Compound; Space group; Case; Functional; Remark; Highest Γ-point phonon frequency [cm^-1]
Ta2NbAsB2; Amm2; on the lattice of Ta2NbAsP2; DFT (r2SCAN); without LO-TO splitting; 433